Computed values

1. bare W(110), tetrakis(tert-butoxo)hafnium adsorbed on a full inhibitor layer of butanethiol (bound by BuSH → C4H9S* + ½ H2; 6.1 per nm²), less one molecule per cell,, 1.48 nm² cell, gas at 10 Pa: transition-state theory on r²SCAN+rVV10 (remark: not checked against measurements; the reference layer relaxed to a lower form; with estimated vibrations) log10 of the equilibrium fractional coverage by the intact molecule, ignoring reactions (250 °C) -8.9
2. wz-CoO(0001) with 5.7 bridging OH nm⁻², as a model of the native oxide on cobalt, MoO2Cl2 adsorbed on a full inhibitor layer of aniline (bound by aniline + OH* → C6H6N* + H2O; 3.6 per nm²), simulation cell cross-section 1.40 nm²: r²SCAN+rVV10 (remark: not checked against measurements; includes a rearrangement of the surface) molecular adsorption energy (negative if bound) -1.95 eV
3. bare TiC(100) surface, tetrakis(dimethylamido)hafnium adsorbed on a full inhibitor layer of butanethiol (bound by BuSH → C4H9S* + H*; 2.5 per nm²), less one molecule per cell,, lateral cell area 1.21 nm², under 10 Pa of gas: transition-state theory on optB88-vdW//r²SCAN+rVV10 (remark: not checked against measurements; crowded by its periodic images; with estimated vibrations) log10 of the equilibrium fractional coverage by the intact molecule, ignoring reactions (250 °C) 0.0
4. bare TiN(100) surface, reaction [C8H17O3P]H* + Ru(EtCp)2 → [C8H17O3P]Ru(EtCp)* + EtCpH (Ru(EtCp)2 = bis(ethylcyclopentadienyl)ruthenium) at a full inhibitor layer of octylphosphonic acid (bound by OctPO3H2 → PC8H18O3* + ½ H2; 5.0 per nm²), less one molecule per cell,, simulation cell cross-section 1.78 nm²: rev-vdW-DF2//r²SCAN+rVV10 (remark: not checked against measurements; a lower path may exist; from a constrained structure, not a true saddle) transition-state energy (relative to the separated reactants) 7.46 eV
5. dimerized Ge(100)-(2×1) surface saturated with one H atom per dimer atom, B2H6 adsorbed, simulation cell cross-section 1.28 nm²: optB88-vdW//r²SCAN+rVV10 (remark: not checked against measurements) molecular adsorption energy (negative if bound) -0.27 eV
6. hydroxylated α-cristobalite SiO2(101) (4.9 single silanols/nm²), bis(ethylbenzene)molybdenum adsorbed, lateral cell area 1.63 nm², under 10 Pa of gas: transition-state theory on optB88-vdW//r²SCAN+rVV10 (remark: not checked against measurements) log10 of the equilibrium fractional coverage by the intact molecule, ignoring reactions (250 °C) -3.5
7. amorphous WO3 with 4.1 OH per nm² (a model of tungsten's native oxide), carrying the product of O-H* + Ru(dmbd)(CO)3 → O-Ru(CO)3(dmbd·H)*, reaction Ru(CO)3(dmbd·H)* + H2 → RuH(CO)3* + dmbd·H2, simulation cell cross-section 1.46 nm²: r²SCAN+rVV10 (remark: not checked against measurements; one patch of a glass that a learned potential made; the gaseous product is hardly bound there) reaction energy (from the separated reactants to the adsorbed products) 0.36 eV
8. dimerized Si(100)-(2×1) surface saturated with one Cl atom per dimer atom, reaction Ru(PhEt)(Et-chd) → Ru(PhEt)* + Et-chd (Ru(PhEt)(Et-chd) = (1-ethyl-1,4-cyclohexadiene)(ethylbenzene)ruthenium), simulation cell cross-section 1.18 nm²: rev-vdW-DF2//r²SCAN+rVV10 (remark: r2SCAN+rVV10 missed its lab check on barriers; a lower path may exist; a spin crossing wasn't calculated; an electron probably moves on adsorption; crowded by its periodic images) activation barrier (from the adsorbed state) 2.05 eV
9. amorphous Al2O3 with 7.2 OH/nm², reaction O-H* + SiHCl3 → O-SiHCl2* + HCl, lateral cell area 1.11 nm², under 10 Pa of gas: transition-state theory on r²SCAN+rVV10 (remark: this method missed its lab check on sticking probabilities; a lower path may exist; an adduct forms first, over the path's highest saddle; includes a surface proton's move; one patch of a glass that a learned potential made; other bonds change too; the slab has a lower form) log10 of the net rate per site in s⁻¹, ignoring competing reactions (150 °C) 3.7, log10 of the net rate per site in s⁻¹, ignoring competing reactions (250 °C) 3.0, log10 of the net rate per site in s⁻¹, ignoring competing reactions (350 °C) 2.5, log10 of the net rate per site in s⁻¹, ignoring competing reactions (450 °C) 2.2
10. bare Pt(111), reaction [C4H9O3P]H* + Hf(NMe2)4 → [C4H9O3P]Hf(NMe2)3* + HNMe2 (Hf(NMe2)4 = tetrakis(dimethylamido)hafnium) at a full inhibitor layer of butylphosphonic acid (bound by BuPO3H2 → PC4H10O3* + ½ H2; 4.8 per nm²), 1.67 nm² cell, gas at 10 Pa: transition-state theory on r²SCAN+rVV10 (remark: not checked against measurements; a chelated product may be lower; an upper limit; with estimated vibrations) log10 of the net rate per site in s⁻¹, ignoring competing reactions (150 °C) 4.1, log10 of the net rate per site in s⁻¹, ignoring competing reactions (250 °C) 4.1, log10 of the net rate per site in s⁻¹, ignoring competing reactions (350 °C) 4.0
11. Cu2O(100) with 5.6 bridging OH per nm² (a model of copper's native oxide), carrying the product of O-H* + Mo(NMe2)4 → O-Mo(NMe2)3* + HNMe2, reaction Mo(NMe2)3* + H2 → MoH(NMe2)2* + HNMe2, 1.43 nm² cell, gas at 10 Pa: transition-state theory on optB88-vdW//r²SCAN+rVV10 (remark: not checked against measurements; its electronic state is in doubt) Arrhenius activation energy of the reaction from the adsorbed state (250 °C) 1.05 eV, log10 of the rate constant of the reaction from the adsorbed state in s⁻¹ (250 °C) 0.0, log10 of the reverse rate constant in s⁻¹ (250 °C) 5.3, log10 of the reaction probability per collision (250 °C) -13.7
12. hydroxylated monoclinic ZrO2(-111), with 4.5 bridging OH per nm², reaction [C2H5O]* + Ru(tmm)(CO)3 → [C2H5O]Ru(tmm)(CO)2* + CO (Ru(tmm)(CO)3 = tricarbonyl(trimethylenemethane)ruthenium) at a full inhibitor layer of ethanol (bound by EtOH + OH* → C2H5O* + H2O; 4.5 per nm²), 1.33 nm² cell, gas at 10 Pa: transition-state theory on rev-vdW-DF2//r²SCAN+rVV10 (remark: not checked against measurements; an unconfirmed saddle; with estimated vibrations) log10 of the net rate per site in s⁻¹, ignoring competing reactions (150 °C) -24.1, log10 of the net rate per site in s⁻¹, ignoring competing reactions (250 °C) -19.7, log10 of the net rate per site in s⁻¹, ignoring competing reactions (350 °C) -16.6
13. amorphous HfO2 with 6.7 OH per nm², reaction O-H* + HfCl4 → O-HfCl3* + HCl at a full inhibitor layer of dichlorodimethylsilane (bound by SiMe2Cl2 + H* → SiC2H6Cl* + HCl; 3.3 per nm²), 1.19 nm² cell: HSE06-D3(BJ)//r²SCAN+rVV10 (remark: not checked against measurements; one patch of a glass that a learned potential made) transition-state energy (relative to the separated reactants) 1.22 eV, activation barrier (from the adsorbed state) 2.10 eV, shift of the transition-state energy by the inhibitor (inhibited less uninhibited surface, each at its best site) 2.99 eV, reaction energy (from the separated reactants to the adsorbed products) -0.12 eV, reaction energy (from the separated reactants to the separated products) 0.17 eV
14. bare Co(0001), reaction Ru(tmm)(CO)3 → Ru(tmm)(CO)2* + CO* (Ru(tmm)(CO)3 = tricarbonyl(trimethylenemethane)ruthenium) at a full inhibitor layer of 3-hexyne (bound by hexyne → C6H9* + ½ H2; 3.4 per nm²), 1.47 nm² cell, gas at 10 Pa: transition-state theory on r²SCAN+rVV10 (remark: not checked against measurements; from a constrained structure, not a true saddle; the top is only an upper limit; the top may be a constrained point on the way into the layer; with estimated vibrations) log10 of the prefactor of the reaction from the adsorbed state in s⁻¹ (250 °C) 12.5, log10 of the rate constant of the reaction from the adsorbed state in s⁻¹ (250 °C) -10.2
15. bare Cu(111), reaction C3H4F3S* → C3H4F3* + S* at a full inhibitor layer of CF3C2H4SH (bound by CF3C2H4SH → C3H4SF3* + ½ H2; 6.1 per nm²), 1.48 nm² cell: r²SCAN+rVV10 (remark: a structure isn't fully relaxed) Bader charge of the reacting Cu atom at the transition state 0.31 e, Bader charge of the reacting C atom at the transition state -0.15 e, Bader charge of the reacting S atom at the transition state -0.60 e
16. clean Ru(0001) surface, bis(cyclopentadienyl)dimethylhafnium adsorbed on a full inhibitor layer of acetylacetone (enol) (bound by Hacac → C5H7O2* + ½ H2; 2.5 per nm²), simulation cell cross-section 1.57 nm²: optB88-vdW//r²SCAN+rVV10 (remark: not checked against measurements) molecular adsorption energy (negative if bound) -1.10 eV
17. bare Mo(110), reaction Mo(CO)6 → Mo(CO)5* + CO* at a full inhibitor layer of N,N-dimethylaniline (bound by PhNMe2 → C8H10N* + ½ H2; 2.0 per nm²), 1.54 nm² cell, gas at 10 Pa: transition-state theory on rev-vdW-DF2//r²SCAN+rVV10 (remark: not checked against measurements; from a constrained structure, not a true saddle; other bonds change too; with estimated vibrations) log10 of the net rate per site in s⁻¹, ignoring competing reactions (150 °C) -3.1, log10 of the net rate per site in s⁻¹, ignoring competing reactions (250 °C) -3.2, log10 of the net rate per site in s⁻¹, ignoring competing reactions (350 °C) -3.2
18. bare NiAl(110) surface, reaction [C4H9S]* + MoO2Cl2 → Cl* + [C4H9S]MoO2Cl at a full inhibitor layer of butanethiol (bound by BuSH → C4H9S* + ½ H2; 6.5 per nm²), less one molecule per cell,, simulation cell cross-section 0.92 nm²: optB88-vdW//r²SCAN+rVV10 (remark: not checked against measurements; the reference layer relaxed to a lower form) reaction energy (from the separated reactants to the separated products) 0.10 eV
19. amorphous Ta2O5 with 4.7 OH per nm², (1,3-cyclohexadiene)(p-cymene)ruthenium adsorbed, 1.27 nm² cell: HSE06-D3(BJ)//r²SCAN+rVV10 (remark: not checked against measurements; one patch of a glass that a learned potential made; the slab has a lower form) molecular adsorption energy (negative if bound) -1.72 eV
20. amorphous InGaZnO4 with 6.9 OH per nm², reaction [C6H6N]* + Ru(tmm)(CO)3 → [C6H6N]Ru(tmm)(CO)2* + CO (Ru(tmm)(CO)3 = tricarbonyl(trimethylenemethane)ruthenium) at a full inhibitor layer of aniline (bound by aniline + OH* → C6H6N* + H2O; 4.3 per nm²), less one molecule per cell,, 1.16 nm² cell: HSE06-D3(BJ)//r²SCAN+rVV10 (remark: not checked against measurements; a spectator ligand has slipped on or left its metal; one patch of a glass that a learned potential made; the slab has a lower form) reaction energy (from the separated reactants to the adsorbed products) 2.56 eV, reaction energy (from the separated reactants to the separated products) 2.71 eV
21. amorphous MoO3 with an OH density of 4.1 nm⁻², as a model of native Mo oxide, reaction [C2H5O]* + HfCl4 → Cl* + [C2H5O]HfCl3 at a full inhibitor layer of ethanol (bound by EtOH + OH* → C2H5O* + H2O; 3.4 per nm²), simulation cell cross-section 1.46 nm²: r²SCAN+rVV10 (remark: not checked against measurements; from a constrained structure, not a true saddle; one patch of a glass that a learned potential made) transition-state energy (relative to the separated reactants) -0.64 eV, activation barrier (from the adsorbed state) 1.10 eV
22. bare cubic TaN(100), distorted, acetylacetone (enol) adsorbed, lateral cell area 1.54 nm², under 10 Pa of gas: transition-state theory on rev-vdW-DF2//r²SCAN+rVV10 (remark: not checked against measurements; a structure isn't fully relaxed; its electronic state is in doubt; the ideal slab's distortion is peculiar to this cell) log10 of the equilibrium fractional coverage by the intact molecule, ignoring reactions (250 °C) 0.0
23. hydroxylated (0001) surface of hexagonal La2O3 with 10.0 OH groups per nm², reaction [C6H6N]* + Ru(EtCp)2 → EtCp* + [C6H6N]Ru(EtCp) (Ru(EtCp)2 = bis(ethylcyclopentadienyl)ruthenium) at a full inhibitor layer of aniline (bound by aniline + OH* → C6H6N* + H2O; 3.3 per nm²), less one molecule per cell,, simulation cell cross-section 1.20 nm²: rev-vdW-DF2//r²SCAN+rVV10 (remark: not checked against measurements; the slab has a lower form; the surface has many forms, and lower ones may exist) reaction energy (from the separated reactants to the separated products) 2.66 eV
24. bare CoSi2(111), ending in a Si-Co-Si trilayer, reaction Hf(NMe2)4 → Hf(NMe2)3* + NMe2* (Hf(NMe2)4 = tetrakis(dimethylamido)hafnium) at a full inhibitor layer of butanethiol (bound by BuSH → C4H9S* + H*; 3.6 per nm²), less one molecule per cell,, 1.10 nm² cell, gas at 10 Pa: transition-state theory on rev-vdW-DF2//r²SCAN+rVV10 (remark: not checked against measurements; an unconfirmed saddle; with estimated vibrations) log10 of the rate constant of the reaction from the adsorbed state in s⁻¹ (250 °C) -9.0